Computed values

Crystal & Case & Method & Remark & Result \\
\hline
gaseous W(CO)(N2)⁺ & cation of: carbonyl(dinitrogen)tungsten & ωB97M-V//ωB97X-D3(BJ) & - & multiplicity of the most stable spin state 6 \\
gaseous Cr(CO)6⁺ & cation of: hexacarbonylchromium & ωB97M-V//ωB97X-D3(BJ) & - & multiplicity of the most stable spin state 2 \\
gaseous IrCp(C2H4)(CO) & - & ωB97M-V//PBE0-D3(BJ) & - & multiplicity (2S + 1) of the ground state 1 \\
gaseous AlMeBr⁻ & anion of: bromo(methyl)aluminium & ωB97M-V//ωB97X-D3(BJ) & - & multiplicity of the most stable spin state 1 \\
gaseous Ru(cyclo[C(C(CH3)2)CHCHC(CH3)CHCH])(tmm) & tmm: trimethylenemethane & ωB97M-V//ωB97X-D3(BJ) & - & lowest-energy spin multiplicity 2 \\
gaseous RhI3 & name: rhodium triiodide & ωB97M-V//ωB97X-D3(BJ) & a ground state's spin is unsure & multiplicity of the most stable spin state 1 \\
gaseous TiCp(NH2)2⁺ & cation of: diamido(cyclopentadienyl)titanium & ωB97M-V//ωB97X-D3(BJ) & - & multiplicity of the most stable spin state 1 \\
gaseous PtI4⁻ & anion of: platinum tetraiodide & ωB97M-V//ωB97X-D3(BJ) & - & multiplicity of the most stable spin state 2 \\
gaseous Ru(acac)3 & acac: acetylacetonate & ωB97M-V//PBE0-D3(BJ) & - & multiplicity of the electronic ground state 2 \\
gaseous GaMe(AsH3) & name: (arsine)(methyl)gallium & ωB97M-V//ωB97X-D3(BJ) & - & multiplicity of the most stable spin state 1 \\
gaseous PbOF⁻ & anion of: fluorooxolead & ωB97M-V//ωB97X-D3(BJ) & - & multiplicity of the most stable spin state 1 \\
gaseous Ru(chd)⁺ & cation of: (1,3-cyclohexadiene)ruthenium & ωB97M-V//ωB97X-D3(BJ) & - & multiplicity of the most stable spin state 2 \\
gaseous BiMe2⁻ & anion of: dimethylbismuth & ωB97M-V//ωB97X-D3(BJ) & - & multiplicity of the most stable spin state 1 \\
gaseous Ti(NMe2)2 & - & ωB97M-V//PBE0-D3(BJ) & - & multiplicity (2S + 1) of the ground state 3 \\
gaseous SbMe & - & ωB97M-V//PBE0-D3(BJ) & - & multiplicity (2S + 1) of the ground state 3 \\
gaseous PdMe2(cod) & cod: 1,5-cyclooctadiene & ωB97M-V//PBE0-D3(BJ) & - & multiplicity (2S + 1) of the ground state 1 \\
gaseous WO & - & ωB97M-V//PBE0-D3(BJ) & spin-orbit coupling is treated only roughly; a ground state's spin is unsure & multiplicity (2S + 1) of the ground state 3 \\
gaseous AsO2⁺ & cation of: arsenic dioxide & ωB97M-V//ωB97X-D3(BJ) & - & multiplicity of the most stable spin state 1 \\
gaseous FeF⁺ & cation of: iron monofluoride & ωB97M-V//ωB97X-D3(BJ) & - & multiplicity of the most stable spin state 5 \\
gaseous VBr2 & name: vanadium dibromide & ωB97M-V//ωB97X-D3(BJ) & - & multiplicity of the most stable spin state 4 \\
gaseous Ru(CO)(CNMe)⁻ & anion of: carbonyl(methyl isocyanide)ruthenium & ωB97M-V//ωB97X-D3(BJ) & - & multiplicity of the most stable spin state 2 \\
gaseous AlMe(NMe2)⁺ & cation of: (dimethylamido)(methyl)aluminium & ωB97M-V//ωB97X-D3(BJ) & - & multiplicity of the most stable spin state 1 \\
gaseous Co(SiCl3)(tmeda)Cl & tmeda: tetramethylethylenediamine & ωB97M-V//ωB97X-D3(BJ) & - & lowest-energy spin multiplicity 4 \\
gaseous Mo(OEt)4 & - & ωB97M-V//PBE0-D3(BJ) & - & multiplicity (2S + 1) of the ground state 3 \\